First-principles data

Formula, Symmetry, System, Method, Core-level shift [eV], Final-state relaxation component of ΔBE [eV]
Ti₃Se₄ (titanium selenide), #12, "Ti 2p core level, reference: titanium, in space group 194", r2SCAN meta-GGA, -0.13, -0.85